Computed values

With HSE06, we obtain for the Ta_Bi defect in La2BiO2 in I4/mmm, no. 139 (1 in 5) an energy of substitution of 5.27 eV.
Calculations on the W_Nb defect in HfNbMn2 in P4/mmm, no. 123 (1 in 8) with PBEsol yield an energy of substitution of 0.04 eV.
Calculations on the Cu_Pd defect in Cs2PdSb2 in C2/c, no. 15 (1 in 6) with r2SCAN yield an energy of substitution of 1.19 eV.
With MACE-MPA-0 (machine-learned potential), we obtain for the Ir_Nb defect in fergusonite lanthanum niobate (1 in 4) an energy of substitution of 8.33 eV.
Calculations on the Lu_Hf defect in cubic hafnium(IV) nitride (1 in 24) with PET-OMat-S (machine-learned potential) yield an energy of substitution of 0.53 eV.
Calculations on Mn substituting for Ni in HfNi2Si2 in I4/mmm (1 in 10) with HSE06 yield an energy of substitution of 2.30 eV.
Calculations on the Sn_Si defect in Hf5Si3 in P63/mcm, no. 193 (1 in 18) with vdW-DF3-opt1 (remark: doubtful: it includes the strain energy of another functional's geometry) yield an energy of substitution of 1.10 eV.
With PBEsol, we obtain for In substituting for Y in Y2BiO2 in I4/mmm (1 in 10) an energy of substitution of 4.99 eV.
Calculations on the Sb_Fe defect in L12 Fe3Pt (1 in 24) with r2SCAN (remark: doubtful: the cells may differ in a second way, such as a distortion that only some of them made, so their differences needn't come from the stated change) yield an energy of substitution of 0.29 eV.
Calculations on the Ti_Hf defect in Cs2Ag2HfSe4 in C222, no. 21 (1 in 4) with PET-OMat-S (machine-learned potential) yield an energy of substitution of 0.46 eV.
Calculations on the Pb_Si defect (site 2 of 9) in GeSi9C2 in Pmm2, no. 25 (1 in 36) with LDA (remark: doubtful: it includes the strain energy of another functional's geometry) yield an energy of substitution of 1.89 eV.
Calculations on Te substituting for Se in Y8SiSe3S4 in R-3m (1 in 6) with PBEsol yield an energy of substitution of 1.20 eV.
With MACE-MPA-0 (machine-learned potential), we obtain for Na substituting for Sr in Sr2CuO3 in Immm (1 in 10) an energy of substitution of 2.88 eV.
With r2SCAN+rVV10, we obtain for the P_S defect (site 2 of 3) in Sn4Ge4S3Se5 in Pm, no. 6 (1 in 6) an energy of substitution of 1.57 eV.
With r2SCAN+SOC, we obtain for the Sn_Al defect in HfPdAgAl in F-43m, no. 216 (1 in 8) (remark: doubtful: it includes the strain energy of another functional's geometry) an energy of substitution of 0.44 eV.
Calculations on the La_Ba defect in BaPtBi3 in P1, no. 1 (1 in 6) with vdW-DF3-opt1 (remark: doubtful: it includes the strain energy of another functional's geometry) yield an energy of substitution of 0.33 eV.
With HSE06, we obtain for the Pb_Ga defect in MgGa3 in Pm-3m, no. 221 (1 in 24) (remark: doubtful: the cells may differ in a second way, such as a distortion that only some of them made, so their differences needn't come from the stated change) an energy of substitution of 0.34 eV.
With LDA, we obtain for the Ti_In defect in HgInAsSe in R3m, no. 160 (1 in 7) (remark: doubtful: it includes the strain energy of another functional's geometry) an energy of substitution of 0.14 eV.
Calculations on the Fe_In defect in β-indium monoselenide (1 in 16) with r2SCAN+D3(BJ) yield an energy of substitution of 1.63 eV.
With HSE06, we obtain for Cu substituting for Ir in Ti4IrAu in P4/mmm (1 in 4) an energy of substitution of 2.24 eV.
Calculations on the La_Ba defect in BaIrGa6 in P4/mmm, no. 123 (1 in 4) with rMS-RPBEl (remark: doubtful: it includes the strain energy of another functional's geometry) yield an energy of substitution of -0.90 eV.
With r2SCAN+SOC, we obtain for the Y_La defect (next to 2 Si and 4 Te) in La5SiTe4 in I4/m, no. 87 (1 in 20) (remark: doubtful: it includes the strain energy of another functional's geometry) an energy of substitution of 0.52 eV.
With r2SCAN, we obtain for the Sb_Te defect (site 1 of 2) in Ag2Ga2STe3 in C2, no. 5 (1 in 12) an energy of substitution of 1.12 eV.
Calculations on La substituting for Y (site 3 of 3) in Y5ScN6 in C2/m (1 in 15) with r2SCAN+rVV10+SOC yield an energy of substitution of 1.62 eV.
Calculations on the Ni_Ta defect in 1T-tantalum disulfide (1 in 9) with PET-OMat-S (machine-learned potential) (remark: doubtful: it includes the strain energy of another functional's geometry) yield an energy of substitution of 2.60 eV.
Calculations on the Bi_Ge defect in HfTi2GeO8 in Pmm2, no. 25 (1 in 4) with r2SCAN yield an energy of substitution of 3.22 eV.
With PBEsol, we obtain for Be substituting for Zn in zinc-blende ZnS in F-43m (1 in 16) an energy of substitution of -0.42 eV.
With r2SCAN, we obtain for Ga substituting for Hg in HgWO4 in C2/c (1 in 4) (remark: doubtful) an energy of substitution of -1.27 eV.
Calculations on the Sn_Ge defect (site 1 of 3) in Ca2Ir3NiGe4 in C222, no. 21 (1 in 12) with MS2 (remark: doubtful: it includes the strain energy of another functional's geometry) yield an energy of substitution of 0.45 eV.
With vdW-DF-cx, we obtain for the Si_As defect in LaAuAs in P63/mmc, no. 194 (1 in 8) (remark: doubtful: it includes the strain energy of another functional's geometry) an energy of substitution of -0.04 eV.
Calculations on Lu substituting for Y (next to 2 Ir and 4 Te) in Y4IrTe3 in Cmmm (1 in 16) with SevenNet-0 (machine-learned potential) yield an energy of substitution of 0.12 eV.
Calculations on the Bi_Te defect (5-fold site) in FeCr2Te4 in C2/m, no. 12 (1 in 16) with HSE06 (remark: doubtful: it includes the strain energy of another functional's geometry) yield an energy of substitution of 0.18 eV.